DFT results

Formula  Space group  System  Method  Surface formation energy [J/m²]
K2NiF6 (potassium hexafluoronickelate)  Fm-3m  (111) facet, 14.0 Å thin film  DFT-HSE06  0.12